First-principles data

Ni2AuAl4 (R-3m), on the lattice of Ni2CuAl4; DFT (r2SCAN); average nearest-neighbor distance: 2.397 Å; mean bond length between the Au site and its 8 nearest neighbours: 2.626 Å
Mo2O2ICl7 (P1), at 0.5 GPa; HLE17; theoretical lowest direct band-gap energy E_dir: 0.562 eV
Mn2NiIn3 (P4/mmm), +3% biaxial strain in the (110) plane; DFT-PBEsol; V/N: 16.6 Å3/atom
CuCl2, sheet, -2.4% uniaxial strain in its plane, at right angles to a shortest lattice vector; DFT (r2SCAN) (remark: doubtful); max. atomic spin moment ms: 0.553 Bohr magnetons
Ni2PtAl3 (P3m1); AM05; formation energy from the elements: -0.37 eV atom⁻¹
Ti2PtSe6 (C2/m), at 1.5 GPa; r2SCAN+D3(BJ); electronic DOS in a window of about ±0.2 eV centered on the Fermi energy: 0.104 states/eV per atom
SrCo2NiF8 (P2/m); SOGGA (remark: not the ground state); max. atomic spin moment ms: 2.712 Bohr magnetons
Co3GaVSe8 (R3m); DFT-PBEsol; density ρ: 6.433 g/cm³; average nearest-neighbor distance: 2.355 Å; lattice constant a: 7.102 Å; lattice constant c: 16.47 Å; mean bond length between the Co site and its 6 nearest neighbours: 2.384 Å
BaLaMn2S5 (P4/mmm), -0.75% biaxial strain in the (001) plane; DFT-PBEsol; strain component in the direction normal to (001): 0.496 %
Ti3Cu2In3 (P-62m), +1.6% biaxial strain in the (0001) plane, other dimensions held; hybrid DFT (HSE06); theoretical bandgap: 0.00 eV
Bi2VAsO8 (I-4), on the lattice of Y2VAsO8; TASK; median optical excitation energy: 7.556 eV
BaSrYSbO6 (I-4); hybrid DFT (HSE06); theoretical lowest direct band-gap energy E_dir: 5.725 eV